DD-PBE0 on HSE06 geometries predicts that Cl on O's site next to Ge on Al's site in alpha-Al2O3 (R-3c) (charge -1, spin 1/2, about C1 symmetry, nucleus: Cl with 3 Al at 2.12 to 2.22 Å and 1 Ge at 2.65 Å, part of the defect, 2.65 Å from the atom with the most spin) (remark: the isotropic part lacks core polarization) has an a_iso(³⁵Cl) of 37.9 MHz and an A_aniso(³⁵Cl) (A∥ = A_iso + 2A_aniso) of 4.37 MHz.
PBEsol predicts that Ag_Ta at the 71° mixed 1/2⟨111⟩ dislocation in tantalum (Ta) (#229) (b = 1/2⟨111⟩, ξ ∥ ⟨111⟩, (110) glide plane, defect repeated periodically every 8.5 Å along the line) has a shortest interatomic distance to Ag in the bulk crystal of 2.87 Å and a Löwdin charge of Ag in the bulk of 0.66 e.
HSE06 predicts that a defect pair of a Cl dopant on a C site and F at an interstitial site in 4H-silicon carbide (#186) (hexagonal C site, spin moment 1 μB in charge state +1 and 0 μB in charge state 0) has a ΔQ (+1/0) of 0.92 amu^½ Å and a maximum atomic displacement between charge states +1 and 0 of 0.12 Å.
HSE06 ΔSCF on r2SCAN geometries gives a Sc dopant on a Ga site in zincblende gallium antimonide (charge 0, atom: Ga with 4 Sb at 2.64 to 2.66 Å, 4.4 Å from the defect) (remark: such values missed their lab check, which had only other elements; one k-point can split like atoms by about 0.3 eV) a binding-energy shift of the Ga 2p photoemission peak from its position in the defect-free material of 0.01 eV.
r2SCAN+rVV10//rev-vdW-DF2 gives SiH2I/Si-terminated NbSi2(10-12) with an F precoverage of 16.3 nm⁻² (A = 1.53 nm²) (remark: the same calculation in rev-vdW-DF2 missed its lab check on clean surfaces; the surface itself rearranges; the layer rearranges into a higher form than its reference, and a lower one may exist; an adsorbed state may be short-lived; the layer has a lower arrangement that the search missed; may include a further rebuilding of the surface) an E_f [SiH4(g)/HI(g)/H2(g) reference] of -0.37 eV.
HSE06 on r2SCAN geometries gives an O atom (bonded to 3 Ga; 3.78 Å from the defect) at interstitial H (charge +1; as a hydroxyl; nearest metals Ga at 2.4 Å, Ga at 2.5 Å, Ga at 2.6 Å, Ga at 3.0 Å and Ga at 3.4 Å) in a-InGaO (In:Ga = 1:5) (remark: such values missed their lab check; a learned potential made the glass) a ¹⁷O C_Q of 4.98 MHz.
PBEsol ΔSCF on r2SCAN+rVV10 geometries gives an O atom (bonded to S; accepting an H bond from O) of intact adsorbed SOCl2 on OH-terminated m-HfO2(-111) (terminal OH: 2.3 nm⁻², bridging OH: 2.3 nm⁻²) (adsorbate coverage of 0.76 per nm²) (remark: its lab check passed, but had no case like this; partly dissociated, with a bond stretched by over 18%; at best metastable, as a reacted form is lower) an O 1s binding energy (referenced to the vacuum level of the adsorbate-free surface, calibrated to one measured line) of 536.79 eV and a binding energy offset of the oxygen 1s photoemission peak from the substrate's own peak of 1.44 eV.
r²SCAN gives a defect pair of a P dopant on a Si site and H at an interstitial site in zircon (ZrSiO4) (charge state -2) a Bader charge of one Zr atom 2.9 Å from the defect center of 2.73 e, a net Bader charge of one silicon atom located 3.0 Å from the center of the defect, for the lower-valued of 2 kinds of site there of 3.11 e, a Bader charge of one Si atom 3.0 Å from the defect center (higher value of the 2 types at that distance) of 3.18 e, a Bader charge of one O atom 3.1 Å from the defect center of -1.47 e, a Bader charge of one O atom 3.2 Å from the defect center of -1.49 e and a Bader charge of one O atom 3.3 Å from the defect center of -1.46 e.
LDA gives antipolar orthorhombic (Pbca) HfO2 doped with 6.25 cat.% Er, charge-compensated by oxygen vacancies on 1.56% of the O sites (-2% biaxial strain relative to the polar phase's (001) plane, lowest-energy orientation for this phase, one Hf30Er2O63 SQS cell) (remark: not checked against measurements) a minimum pseudocubic lattice parameter of 4.891 Å, an intermediate axis length of the pseudocubic unit cell of 5.089 Å and a largest pseudocubic lattice parameter of 5.202 Å.
PBEsol gives the band of the rock of CH3 bonded to C (mixed with the motion of the slab's own bonds; skeletal bend at Mo bonded to three N and Si; the 5th highest in wavenumber of 5 such; one mode per cell) at the reacting site after the step Si-H* + Mo(NtBu)2(NMe2)2 → Si-Mo(NtBu)2(NMe2)* + HNMe2 on Si(100)-(2×1), with one H on each dimer atom (1.2 nm² cell) (remark: the product may have lower forms; less sure, as it couples to atoms that were held) a harmonic frequency of 343 1/cm.
r²SCAN gives interstitial H (charge -1; with two electrons trapped on metals) in a-InZnO (In:Zn = 2:1) (remark: not checked against measurements; a learned potential made the glass; with the core hole its sign may differ; most sites may ionize in a larger cell; some sites aren't minima in HSE06; most sites include a lasting rearrangement of the glass; most sites are probably less stable than at charge +1) a 1σ of the initial-state O 1s ΔBE across 33 sites (mean over non-OH O within 4 Å of the defect, vs. the same atoms without the defect) of 0.12 eV.
HSE06 on r2SCAN geometries predicts that an O atom (bonded to 3 In and 1 Zn at 2.03 to 2.27 Å) in amorphous In-Ga-Zn oxide (In:Ga:Zn = 3:2:1) (defect-free, quenched sample 8) (remark: such values missed their lab check; a learned potential made the glass) has a ¹⁷O C_Q of 2.69 MHz.